Calculated properties

* IrPS in P213, +1.2% uniaxial strain along [001]: DFT (PBEsol) energy relative to the unstrained cell 2.840 meV/atom, uniaxial stress, positive in tension 5.049 GPa
* germanium(IV) selenide in I41/amd, No. 141: hybrid DFT (HSE06) (remark: without LO-TO splitting) highest zone-center phonon 167 cm-1